Computed values

Crystal, Space group, Theory, E_f [eV atom⁻¹]
AuInTeSe, No. 55, GGA-PBEsol, -0.23
Tl5S2Cl, No. 140, r²SCAN+rVV10, -0.60